Simulation summary

At the DFT (r2SCAN) level, a neutral S-site vacancy in Cu2BeGeS4 (space group I-42m) shows a total magnetic moment difference (cell with one vacancy minus perfect cell) of 0.00 Bohr magnetons. According to r2SCAN+U, a neutral O-site vacancy in Ba2CoTeO6 (space group C2/m) has a total magnetic moment difference (cell with one vacancy minus perfect cell) of 0.00 Bohr magnetons. At the DFT (r2SCAN) level, a neutral Se vacancy in Tl3ErSe3 (space group R-3) (remark: 4f moments left out) shows a total magnetic moment difference (cell with one vacancy minus perfect cell) of 0.00 Bohr magnetons. According to DFT (r2SCAN), a neutral Mg-site vacancy in Mg3Ir2In2 (space group P6_3/mmc) has a total magnetic moment difference (cell with one vacancy minus perfect cell) of 0.00 Bohr magnetons. At the r2SCAN+rVV10 level, a neutral S vacancy in SbPS4 (space group P-1) shows a total magnetic moment difference (cell with one vacancy minus perfect cell) of 0.00 Bohr magnetons. At the DFT (r2SCAN) level, a neutral In-site vacancy in Mn2Pd4InSb (space group R-3m) shows a total magnetic moment difference (cell with one vacancy minus perfect cell) of 0.32 Bohr magnetons. At the r2SCAN+rVV10 level, a neutral Cd vacancy in Ba2CdAs2 (space group Ibam) shows a total magnetic moment difference (cell with one vacancy minus perfect cell) of 0.00 Bohr magnetons. According to DFT (r2SCAN), a neutral Ag-site vacancy in BaAgP (space group P6_3/mmc) has a total magnetic moment difference (cell with one vacancy minus perfect cell) of 0.00 Bohr magnetons.